Simulation summary

DFT-PBEsol predicts that Br6 Ca2 In1 Na1 (R3) has an average high-frequency dielectric constant of 3.571, a static refractive index n(0) averaged over directions of 1.890 and a signed birefringence (n_ε − n_ω) of -0.032. r2SCAN+D3(BJ) gives cubic Sr2MgMoO6 an average high-frequency dielectric constant of 4.432, a static refractive index n(0) averaged over directions of 2.105 and a signed birefringence (n_ε − n_ω) of 0.000.